formula	case	functional	remark	O K-edge XAS onset shift vs. the same atom in the defect-free structure [eV]	shift of the intensity-weighted mean energy of the O K-edge absorption vs. the same atom with the defect absent [eV]
non-crystalline In-Ga oxide of metal composition In:Ga = 1:1	O atom (of a hydroxyl; neighbours Ga at 1.90 Å (which has 5 O), In at 2.08 Å (5 O); H at 0.966 Å; 0.97 Å from the defect) at interstitial H (charge +1; as a hydroxyl; nearest metals In at 2.5 Å, Ga at 2.5 Å, Ga at 2.7 Å, Ga at 3.1 Å and Ga at 3.1 Å)	LAK with a full core hole on r2SCAN geometries	such values missed their lab check; a learned potential made the glass; includes a lasting rearrangement of the glass	1.76	0.91
a-InGaZnO (In:Ga:Zn = 2:3:1)	O atom (neighbours Ga at 1.88 Å (which has 4 O), In at 2.13 Å (5 O), In at 2.17 Å (6 O); 2.78 Å from the defect) at an O vacancy (charge +2; the missing O was bonded to 2 In, 1 Ga and 1 Zn; nearest metals In at 2.0 Å, Zn at 2.0 Å, In at 2.4 Å, Ga at 2.6 Å and Ga at 3.6 Å)	r2SCAN with half a core hole	such values missed their lab check; a learned potential made the glass	-0.55	-0.26
amorphous In-Ga-Zn oxide (In:Ga:Zn = 3:2:1)	O atom (of a hydroxyl; neighbours Ga at 1.90 Å (which has 4 O), Zn at 2.00 Å (5 O); H at 1.000 Å; 1.0 Å from the defect) at interstitial H (charge +1; as a hydroxyl; nearest metals Ga at 2.2 Å, Ga at 2.4 Å, Zn at 2.5 Å, In at 3.0 Å and In at 3.0 Å)	LAK with a full core hole on r2SCAN geometries	such values missed their lab check; a learned potential made the glass	1.96	1.11
a-InGaZnO (In:Ga:Zn = 5:1:6)	O atom (of a hydroxyl; neighbours In at 2.23 Å (which has 6 O), In at 2.30 Å (6 O), In at 2.48 Å (6 O); H at 0.974 Å; 0.97 Å from the defect) at interstitial H (charge +1; as a hydroxyl; nearest metals In at 2.6 Å, Zn at 2.7 Å, In at 2.8 Å, In at 2.8 Å and Ga at 2.9 Å)	LAK with a full core hole on r2SCAN geometries	such values missed their lab check; a learned potential made the glass	2.13	0.84
amorphous InGaZnO4 of low density (4.75 g/cm³)	O atom (neighbours Zn at 2.03 Å (which has 5 O), In at 2.04 Å (4 O), In at 2.13 Å (5 O); 2.52 Å from the defect) at an O vacancy (charge +2; the missing O was bonded to 3 In; nearest metals In at 2.2 Å, In at 2.3 Å, In at 2.6 Å, Ga at 3.3 Å and Zn at 3.7 Å)	LAK with a full core hole on r2SCAN geometries	such values missed their lab check; a learned potential made the glass; includes a lasting rearrangement of the glass	-1.11	-0.15
amorphous In-Ga-Zn oxide (In:Ga:Zn = 1:1:2)	O atom (of a hydroxyl; neighbours Zn at 2.05 Å (which has 5 O), Zn at 2.06 Å (4 O), In at 2.37 Å (5 O); H at 0.966 Å; 0.97 Å from the defect) at interstitial H (charge +1; as a hydroxyl; nearest metals Zn at 2.5 Å, Zn at 2.6 Å, In at 2.8 Å, Zn at 2.8 Å and Zn at 2.9 Å)	LAK with a full core hole on r2SCAN geometries	such values missed their lab check; a learned potential made the glass	1.56	0.89
non-crystalline In-Zn oxide of metal composition In:Zn = 1:2	O atom (of a hydroxyl; neighbours Zn at 2.05 Å (which has 4 O), Zn at 2.12 Å (4 O), In at 2.25 Å (6 O); H at 0.971 Å; 0.97 Å from the defect) at interstitial H (charge +1; as a hydroxyl; nearest metals Zn at 2.4 Å, Zn at 2.5 Å, In at 2.7 Å, In at 2.7 Å and Zn at 3.0 Å)	r2SCAN with half a core hole	such values missed their lab check; a learned potential made the glass	2.59	1.29
a-InGaZnO (In:Ga:Zn = 1:3:6)	O atom (of a hydroxyl; neighbours Zn at 2.05 Å (which has 4 O), Zn at 2.06 Å (4 O), Zn at 2.09 Å (4 O); H at 1.005 Å; 1.0 Å from the defect) at interstitial H (charge +1; as a hydroxyl; nearest metals Zn at 2.3 Å, Zn at 2.4 Å, Zn at 2.8 Å, Zn at 2.9 Å and In at 2.9 Å)	r2SCAN with a full core hole	such values missed their lab check; a learned potential made the glass	1.58	0.93
amorphous Ga-Zn oxide (Ga:Zn = 2:1)	O atom (neighbours Ga at 1.83 Å (which has 4 O), Ga at 1.93 Å (4 O), Ga at 2.11 Å (5 O); 1.51 Å from the defect) at an O vacancy (charge +2; the missing O was bonded to 3 Ga; nearest metals Ga at 1.9 Å, Ga at 1.9 Å, Ga at 2.1 Å, Ga at 3.2 Å and Zn at 3.5 Å)	LAK with a full core hole on r2SCAN geometries	such values missed their lab check; a learned potential made the glass; includes a lasting rearrangement of the glass	0.11	-0.99
non-crystalline In-Zn oxide of metal composition In:Zn = 5:1	O atom (neighbours Zn at 1.92 Å (which has 4 O), In at 2.05 Å (5 O), In at 2.12 Å (5 O); 2.47 Å from the defect) at an O vacancy (charge +2; the missing O was bonded to 3 In; nearest metals In at 2.2 Å, In at 2.4 Å, In at 2.7 Å, Zn at 2.9 Å and In at 3.4 Å)	r2SCAN with a full core hole	such values missed their lab check; a learned potential made the glass	-0.52	-0.11
non-crystalline In-Zn oxide of metal composition In:Zn = 2:1	O atom (neighbours In at 2.10 Å (which has 5 O), In at 2.12 Å (4 O), Zn at 2.18 Å (4 O), In at 2.27 Å (5 O); 2.89 Å from the defect) at an O vacancy (charge 0; the missing O was bonded to 3 In and 1 Zn; nearest metals In at 1.2 Å, In at 2.2 Å, In at 2.4 Å, Zn at 2.6 Å and In at 3.6 Å)	r2SCAN with a full core hole	such values missed their lab check; a learned potential made the glass; it may ionize in a larger cell	0.01	-0.07